Crystal  Symmetry  Method  Remark  m<sub>e</sub>* [m₀]
CsGeP  P3m1, #156  r²SCAN  doubtful  0.32
KCaI<sub>2</sub>Br  P1, #1  r2SCAN+rVV10  -  0.34
Sr2SiO4  P21/m  GGA-PBEsol  -  0.44
K<sub>2</sub>AlH<sub>5</sub>  P4/mmm, #123  GGA-PBEsol  -  0.47
InAlB2As4  Pmm2  r²SCAN  -  0.21
Cd<sub>2</sub>Mg<sub>2</sub>STe<sub>2</sub>Se  Amm2, #38  GLLB-SC  -  0.19
LaHfBiO<sub>6</sub>  P312, #149  r²SCAN  -  0.60
Cs<sub>2</sub>SI<sub>4</sub>Br<sub>2</sub>  I4/mmm, #139  r²SCAN  -  0.30
Sb<sub>2</sub>GeO<sub>5</sub>  Cmc2<sub>1</sub>, #36  SG4  -  0.56
Ba<sub>2</sub>AsPS<sub>6</sub>  R3, #146  mBEEF  -  0.39
LuRhF<sub>6</sub>  R-3, #148  r2SCAN+SOC  doubtful  1.92
KLiBeTe2  P3m1  LDA+U  -  0.21